First-principles data

Crystal, Space group, System, Method, Remark, Result
TaB12, Fm-3m, -, PET-OMat-S (machine-learned potential), -, longitudinal sound velocity v_l (polycrystalline) 9.668 km s⁻¹; polycrystalline shear wave velocity 5.917 km s⁻¹; θ_D from elastic constants 990.1 K
Li2SiTe3, "Imm2, #44", lattice fixed to that of Li2GeTe3, HSE06, -, calculated E_g 0.9 eV
Pb3SnSe3Te, "Amm2, #38", -, r2SCAN, -, formation enthalpy -0.6 eV atom⁻¹
PbTe, P63/mmc, +1% uniaxial strain along [0001], GFN1-xTB (tight binding), -, strain energy 0.534 meV atom⁻¹; applied uniaxial stress (σ > 0 for tension) 0.584 GPa
WRuCoAl, "Pmmm, #47", -, HSE06, -, magnetization M 0.5 μ_B/atom
USbBi, P4/nmm, +1.2% biaxial strain in the (001) plane, HISS, -, average DOS within approximately ±0.4 eV of the Fermi level 0.299 states/eV per atom; largest local magnetic moment (spin contribution) 2.058 μB
Cs2PbZn2S4, C2/m, "+1.6% biaxial strain in the (001) plane, other dimensions held", revPBE0, -, calculated E_g 3.1 eV
PtSn2Ta2S10, "P-3m1, #164", -, GAM, doubtful: it includes the strain energy of another functional's geometry, formation enthalpy -0.3 eV atom⁻¹